Computed values

At the r2SCAN+D3(BJ) level, Ga6P3Sb2As (P1) shows a calculated widest gap near the Fermi level of 0.776 eV and a calculated gap between filled and empty levels of 0.776 eV.
At the AM05 level, Cd substituting for In in ScIn2AlN4 (P-42m) (25% Cd) shows a calculated widest gap near the Fermi level of 1.044 eV and a calculated gap between filled and empty levels of 0.000 eV.
At the HSE06@PBE level, C substituting for N (next to 2 Si) in Hf3Si3N8 (R3) (1 in 16) shows a calculated widest gap near the Fermi level of 1.722 eV, a calculated gap between filled and empty levels of 1.417 eV, a net spin moment of the cell of 1 μB and a largest spin moment on one atom of 0.177 μB.
According to DFT (PBE), a neutral Ti vacancy defect in tetragonal BaTiO₃ (periodic cell with 30 atoms) has a calculated widest gap near the Fermi level of 2.407 eV and a calculated gap between filled and empty levels of 0.000 eV. Experiment gives undoped BaTiO3 (perovskite, P4mm) a band gap of 3.3 eV (approximate).